DFT results

Within LAK on r2SCAN geometries, an O atom (bonded to 3 In and 1 Zn at 2.07 to 2.28 Å) in amorphous In-Zn oxide (In:Zn = 5:1) (defect-free, quenched sample 2) (remark: such values missed their lab check; a learned potential made the glass) is found to have a ¹⁷O NMR quadrupolar coupling parameter C_Q of 3.26 MHz.